First-principles data

r2SCAN run on orthorhombic InLaO₃ in Pnma, No. 62, (001) biaxial strain, ε = +2.4% finished: calculated smallest direct gap = 3.267 eV
SevenNet-l3i5 (machine-learned potential) run on TaHfCSi in R3m, No. 160 finished: formation energy = -0.7 eV per atom
MACE-MPA-0 (machine-learned potential) run on Al₅CoRu₄ in P4/mmm, No. 123 finished: shear modulus (Hill average) = 118.3 GPa, Young's modulus (Hill average) = 293.7 GPa, elastic constant C11 = 343.0 GPa, elastic constant C12 = 110.4 GPa, elastic constant C13 = 110.4 GPa, elastic constant C33 = 353.6 GPa
HSE06 run on UPd2Ga3 in P6/mmm (remark: not the ground state) finished: calculated band gap = 0.0 eV
LDA run on Hf6HgBi2 in P-62m (remark: doubtful: it includes the strain energy of another functional's geometry) finished: formation energy = -0.1 eV per atom
PBEsol run on ZrS₂ in Pmmn, No. 59 finished: formation energy = -1.4 eV per atom; vs expt.: ZrS2 (α, P-3m1): formation enthalpy = -577.39 kJ/mol, or -1.9948 eV/atom (298 K)
r2SCAN run on WLuO₄ in C2/c, No. 15 finished: density of states within about 0.4 eV of the Fermi level = 0.444 states/eV per atom
LDA run on ZnNi₂Sc₃ in P4/mmm, No. 123 finished: volume = 15 Å³ per atom